Computed values

Formula, Symmetry, System, Theory, Surface energy per unit area [J/m²]
tetragonal Fe4 Ni5(100) surface, I4/mmm, t_film = 15.0 Å, DFT (r2SCAN), 2.59